DFT results

Q: What does r2SCAN+rVV10 give for an F atom (in C4F5; bonded to C; F-C 1.31 Å; one of 4 alike) of reacted hexafluorobutadiene (split into C4F5 (on Si) and F (on Si)) on Si(100)-(2×1):F with F–Si–Si–F dimers (coverage 0.85 per nm²) (remark: other products may be lower)?
A: The vertical distance above the highest heavy atom of the adsorbate-free surface is 2.3 Å.